barium indium phosphide (Ba₂In₅P₅) (Pnma), (102) slab, terminated by 2 In over 2 P by r2SCAN+rVV10 → surface energy 0.7 J/m²
silver bismuth sulfide (AgBiS₂) (R-3m), (01-12) slab, terminated by half a layer of S over AgBi by r2SCAN meta-GGA → surface energy 0.3 J/m²
MgZnTeSe (R3m), (11-20) surface, ending in MgZnTeSe over MgZnTeSe by r2SCAN+rVV10 → surface energy 0.5 J/m²
chalcopyrite InAgSe₂(102), terminated by InAgSe2 over InAgSe2 by r2SCAN+rVV10 → surface energy 0.5 J/m²